First-principles data

[DFT-r2SCAN] monoclinic Pb₂Sn₃SeTe₄ [C2/m, monoclinic]: hole effective mass m_h* harmonically averaged over directions = 0.064 m_0, highest Gamma-point phonon wavenumber of the calculated cell = 118.2 cm^-1, mixing energy relative to Pb₅SeTe₄ and Sn₅SeTe₄ in the C2/m structure = 4.186 meV per atom
[DFT-r2SCAN] orthorhombic Au₂Cs₄SbAs [Amm2, orthorhombic]: hole effective mass m_h* harmonically averaged over directions = 1.135 m_0
[r2SCAN+D3(BJ)-ATM] rhombohedral BeRb₄P₂ [R3̄m, rhombohedral]: hole effective mass m_h* harmonically averaged over directions = 1.914 m_0
[r2SCAN+D3(BJ)] Ba2CaSrTaNbO9 [P3m1] (remark: doubtful): hole effective mass m_h* harmonically averaged over directions = 1.995 m_0
[AM05] monoclinic strontium gallate (SrGa₂O₄) [P2₁/m, monoclinic] (remark: doubtful): hole effective mass m_h* harmonically averaged over directions = 1.528 m_0
[mBJ] tetragonal Al₄C₂SSe [I4̄, tetragonal]: hole effective mass m_h* harmonically averaged over directions = 0.531 m_0
[DFT-PBEsol] Ba2SrAl2MoO9 [P-3m1]: hole effective mass m_h* harmonically averaged over directions = 1.108 m_0, G_Hill = 86.51 GPa, Young's modulus E in the Hill approximation = 219.9 GPa, elastic tensor component C11 = 308.0 GPa, elastic tensor component C12 = 103.1 GPa, elastic tensor component C13 = 73.79 GPa
[DFT-PBEsol] triclinic Ga₃AlCa₆As₈ [P1, triclinic]: hole effective mass m_h* harmonically averaged over directions = 0.202 m_0, G_Hill = 29.99 GPa, Young's modulus E in the Hill approximation = 75.44 GPa, highest Gamma-point phonon wavenumber of the calculated cell = 341.4 cm^-1, mixing energy relative to Ca₃Al₂As₄ and Ca₃Ga₂As₄ in the C2/c structure = 0.098 meV per atom, isotropic Poisson ratio (VRH) = 0.258
[DFT-r2SCAN] monoclinic Zn₂CdSTeSe [C2, monoclinic]: hole effective mass m_h* harmonically averaged over directions = 0.296 m_0
[DFT-r2SCAN] InGaSe3 [Cc]: hole effective mass m_h* harmonically averaged over directions = 0.391 m_0
[HISS] Cd5STe2Se2 [P1]: hole effective mass m_h* harmonically averaged over directions = 0.334 m_0, highest Gamma-point phonon wavenumber of the calculated cell = 264.4 cm^-1, mixing energy relative to Cd₅STe₄ and Cd₅SSe₄ in the I4̄ structure = 7.084 meV per atom
[DFT-PBEsol] monoclinic AlZnCuSe₃ [Cm, monoclinic] (remark: doubtful): hole effective mass m_h* harmonically averaged over directions = 0.261 m_0
[TM] monoclinic Mg₃AsClI₂ [Pm, monoclinic] (remark: doubtful): hole effective mass m_h* harmonically averaged over directions = 0.563 m_0
[DFT-r2SCAN] monoclinic NbTaCa₂O₇ [Cm, monoclinic]: hole effective mass m_h* harmonically averaged over directions = 1.841 m_0, highest Gamma-point phonon wavenumber of the calculated cell = 892.8 cm^-1, mixing energy relative to Ca₂Nb₂O₇ and Ca₂Ta₂O₇ in the C2/m structure = 0.016 meV per atom
[DFT-r2SCAN] Ba4AsBiO [I4mm]: hole effective mass m_h* harmonically averaged over directions = 0.306 m_0
[DFT-PBEsol] Zr3TiN4O2 [Cm] (remark: doubtful): hole effective mass m_h* harmonically averaged over directions = 1.868 m_0
[GLLB-SC] rhombohedral SrPH [R3m, rhombohedral]: hole effective mass m_h* harmonically averaged over directions = 0.422 m_0
[rMGGAC] cubic TaLi₃Te₄ [P4̄3m, cubic]: hole effective mass m_h* harmonically averaged over directions = 1.274 m_0
[DFT-HSE06] monoclinic nickel niobate (NiNb₂O₆) [C2/m, monoclinic] (remark: doubtful): hole effective mass m_h* harmonically averaged over directions = 1.497 m_0
[rVV10] monoclinic Ga₅AlTe₆ [Cm, monoclinic]: hole effective mass m_h* harmonically averaged over directions = 0.178 m_0, G_Hill = 14.96 GPa, Young's modulus E in the Hill approximation = 37.59 GPa, highest Gamma-point phonon wavenumber of the calculated cell = 339.1 cm^-1, mixing energy relative to GaTe and AlTe in the C2/m structure = -3.193 meV per atom, isotropic Poisson ratio (VRH) = 0.256
[TASK] monoclinic Ag₂SrGeS₂Se₂ [C2, monoclinic]: hole effective mass m_h* harmonically averaged over directions = 0.419 m_0
[DFT-HSE06] cubic Ir₄ZrHf₃As₄ [P4̄3m, cubic]: hole effective mass m_h* harmonically averaged over directions = 0.168 m_0, mixing energy relative to ZrIrAs and HfIrAs in the F4̄3m structure = -1.147 meV per atom
[SG4] rhombohedral MgCd₄S₄Se [R3m, rhombohedral]: hole effective mass m_h* harmonically averaged over directions = 0.363 m_0
[TASK] LaBiSc2O6 [Imm2] (remark: doubtful): hole effective mass m_h* harmonically averaged over directions = 3.191 m_0
[r2SCAN+D4] trigonal cadmium metaphosphate (CdP₂O₆) [P3̄1m, trigonal]: hole effective mass m_h* harmonically averaged over directions = 1.286 m_0
[DFT-r2SCAN] rhombohedral Pb₈S₃Se₄Te [R3m, rhombohedral] (remark: doubtful): hole effective mass m_h* harmonically averaged over directions = 0.151 m_0
[rev-vdW-DF2] RaSnCl3F3 [P1] (remark: doubtful): hole effective mass m_h* harmonically averaged over directions = 6.190 m_0
[mBEEF] orthorhombic CdCaBaP₂ [Cmc2₁, orthorhombic]: hole effective mass m_h* harmonically averaged over directions = 0.387 m_0
[DFT-PBEsol] Cs2AuCl [P4/mmm]: hole effective mass m_h* harmonically averaged over directions = 0.511 m_0, G_Hill = 9.90 GPa, Young's modulus E in the Hill approximation = 24.80 GPa, elastic tensor component C11 = 28.90 GPa, elastic tensor component C12 = 9.95 GPa
[WC] trigonal Cd₂MgSTe₂ [P3m1, trigonal]: hole effective mass m_h* harmonically averaged over directions = 0.214 m_0
[SCAN+rVV10] monoclinic Mg₂Si₂As₃P [C2, monoclinic]: hole effective mass m_h* harmonically averaged over directions = 0.289 m_0
[DFT-PBEsol] triclinic PbSnMg₂PAs₃ [P1, triclinic] (remark: doubtful: the gap is so narrow that the bands may be inverted): hole effective mass m_h* harmonically averaged over directions = 0.088 m_0